Calculated properties

Ag5Sn (space group P-62m) was studied in WC, where its near-Fermi-level density of states (DOS, window half-width ≈ 0.2 eV) equals 0.320 states/eV per atom.
Within GGA-PBEsol, VIrO4 (space group Cmmm) (lattice fixed to that of RuIrO4) is found to have a near-Fermi-level density of states (DOS, window half-width ≈ 0.2 eV) of 0.620 states/eV per atom, a spin polarisation of the electronic states near the Fermi level of 49.34 % and a maximum local spin moment of 0.700 μB.
Within HSE12s+SOC, Hf2Pt3Al (space group R-3m) is found to have a near-Fermi-level density of states (DOS, window half-width ≈ 0.2 eV) of 0.462 states/eV per atom.
Within HSE12s+SOC, Ti2Zr3WC3 (space group P3m1) is found to have a near-Fermi-level density of states (DOS, window half-width ≈ 0.2 eV) of 0.484 states/eV per atom.
Within HSE06 hybrid DFT, CaNiRuSi2 (space group I-4m2) (lattice fixed to that of CaPdRuSi2) is found to have a near-Fermi-level density of states (DOS, window half-width ≈ 0.2 eV) of 0.274 states/eV per atom.
CuPtAgAl (space group F-43m) was studied in SCAN, where its near-Fermi-level density of states (DOS, window half-width ≈ 0.2 eV) equals 0.297 states/eV per atom and its average v_F equals 11.20 10⁵ m/s.
Within OFR2, CrB-type yttrium monosilicide (space group Cmcm) is found to have a near-Fermi-level density of states (DOS, window half-width ≈ 0.2 eV) of 0.505 states/eV per atom and an average v_F of 4.404 10⁵ m/s.
Within vdW-DF3-opt2, TiTaNbMo3 (space group Cmm2) is found to have a near-Fermi-level density of states (DOS, window half-width ≈ 0.2 eV) of 0.937 states/eV per atom.